DFT results

RPBE predicts that sigma-9 (114)[1-10] symmetric tilt grain boundary in bcc Mo containing H (0.84 nm² per solute atom) (remark: only its sign in r2SCAN was checked against measurements) has a change in ideal work of separation per segregant atom, Rice-Wang thermodynamic model, segregant at its most favourable site on either fracture surface (negative if embrittling) of -0.56 eV.